First-principles data

Task: estimate the r2SCAN+rVV10 result for an Ag interstitial defect (Ag<sub>i</sub>) in rhombohedral bismuth selenide.
Answer: closest silver–selenium distance, charge state +1 2.79 Å